Simulation summary

## substitutional P on an In site near the Al2O3/InP(001) interface with In-terminated InP, InP side of interface 1 (upper cation-terminated (001) face, against Al2O3), 0.4 Å deep, coordinated by 3 O + 2 P
HISS results
remark: one site in one model; one charge is only metastable; the same calculation in HSE06 missed its lab check
thermodynamic charge transition level ε(-1/-2) referenced to the InP valence band maximum: 1.85 eV

## V_P near the HfO2/InP(001) interface with In termination, 2.0 Å into the InP from interface 2, the lower cation-terminated (001) face of InP against HfO2, at a site bonded to 4 In
DFT (r2SCAN) results
remark: one site in one model; includes a wider rearrangement of the stack; the same calculation in HSE06 missed its lab check
thermodynamic charge transition level ε(+1/0) referenced to the InP valence band maximum: 0.86 eV
thermodynamic charge transition level ε(0/-1) referenced to the InP valence band maximum: 0.93 eV